Calculated properties

MnBi2P2I2 (space group R-3m, No. 166), freestanding sheet, 2 layers / rev-vdW-DF2 / average nearest-neighbour interatomic distance 2.887 Å / z_max − z_min of the atomic positions 24.03 Å / avg. interlayer spacing 13.69 Å
TiO (space group P-62m), (10-10) surface, 11.6 Å film / PBE / average nearest-neighbour interatomic distance 2.024 Å / vertical distance between the film's topmost and bottommost nuclei 9.746 Å / shortest interatomic contact 1.977 Å
Ti2Pt2GeSi (space group R3m, No. 160), (11-20) surface, 8.3 Å film / PBEsol / average nearest-neighbour interatomic distance 2.470 Å / vertical distance between the film's topmost and bottommost nuclei 6.406 Å / shortest interatomic contact 2.397 Å
HgSbS3 (space group P-1, No. 2), freestanding sheet, 2 layers / PBE+D3(BJ) / average nearest-neighbour interatomic distance 2.389 Å / z_max − z_min of the atomic positions 12.15 Å / avg. interlayer spacing 6.985 Å
PdAuCuSn2 (space group P3m1, No. 156), (11-20) surface, 4.4 Å film / r2SCAN / average nearest-neighbour interatomic distance 2.667 Å / vertical distance between the film's topmost and bottommost nuclei 2.737 Å / shortest interatomic contact 2.627 Å
half-Heusler ZrCoBi, (110) surface, 4.4 Å film / r2SCAN / average nearest-neighbour interatomic distance 2.405 Å / vertical distance between the film's topmost and bottommost nuclei 2.864 Å / shortest interatomic contact 2.240 Å
Ta2O5 (space group Cmmm), (010) surface, 13.0 Å film / PBEsol / average nearest-neighbour interatomic distance 1.927 Å / vertical distance between the film's topmost and bottommost nuclei 10.99 Å / shortest interatomic contact 1.876 Å
CrCo (space group P4/mmm, No. 123), (110) surface, 6.9 Å film / PBEsol (remark: doubtful) / average nearest-neighbour interatomic distance 2.355 Å / vertical distance between the film's topmost and bottommost nuclei 5.038 Å / shortest interatomic contact 2.334 Å